am-SiO2 with a surface OH concentration of 4.1 per nm², C atom (in C5H9N2, which has no bond to the surface; bonded to H, C and N; one of 2 alike) of reacted 1,3-dimethylimidazol-2-ylidene (turned into C5H9N2 (with H from the slab, with no bond to the surface)), coverage 0.69 per nm² by HSE06 ΔSCF on r²SCAN+rVV10 geometries (remark: its lab check passed, but had no case like this; one small patch, and a learned potential made the glass; the surface is metastable, as it has a lower form; other products may be lower) -> C 1s BE (vs. E_vac of the adsorbate-free surface, one-point calibration to experiment) 292.19 eV